DFT results

Mg4SnSiO8 (#216) / PBE (remark: doubtful: it includes the strain energy of another functional's geometry) / enthalpy of mixing ΔH_mix from the Fd-3m end members Mg2SnO4 and Mg2SiO4: 29.81 meV per atom